Calculations on a silver-on-lead substitution (Ag_Pb) in rock salt lead selenide in Fm-3m, #225 (atoms exchanged with reservoirs of the pure elements) with rev-vdW-DF2 with HSE06 band edges (remark: not checked against measurements) yield a defect formation energy with EF halfway between the VBM and CBM of 1.08 eV and an equilibrium charge state for a mid-gap Fermi level of -1 e.
Calculations on a gallium-on-cadmium substitution (Ga_Cd) in ordered Mg0.75Cd0.25Te in P-43m, #215 (chemically ordered alloy, elemental reservoirs (Δμi = 0 for all species)) with HSE06 (remark: not checked against measurements) yield a defect formation energy with EF halfway between the VBM and CBM of 0.58 eV, an equilibrium charge state for a mid-gap Fermi level of 1 e, a formation energy at the VBM for charge state +1 of -0.79 eV, a formation energy at the VBM for charge state 0 of 1.29 eV and a formation energy at the VBM for charge state -1 of 3.43 eV.